Calculated properties

Experiment gives CSi (P63mc) a density of 3.211 g/cm³ (6H, 300 K) and a cohesive energy of 6.34 eV per atom (6H). According to r2SCAN+rVV10, 6H-CSi has a crystallographic density D_x of 3.23 g/cm^3, an E_hull (compound itself excluded from the hull) of -324 meV per atom and a cohesion energy of 6.59 eV per atom.

According to r2SCAN+rVV10, In7N5 in No. 156 has a V/N of 17.5 Å³/atom.

According to r2SCAN, BrCl3Nb2O3 in No. 33 has a formation energy of -2.11 eV per atom.

At the r2SCAN level, BiO6Sr2V in No. 36 shows a maximum electromechanical coupling coefficient k_t² of 0.2 %, a largest d_33 over all crystal orientations of 0.7 pC/N, a highest longitudinal piezoelectric stress constant of 0.21 C m⁻², a maximum effective transverse piezoelectric coefficient e31,f of 0.30 C m⁻², a g_33,max of 7.0 mV m/N and a maximum energy harvesting figure of merit e31,f²/ε of 0.8 GPa.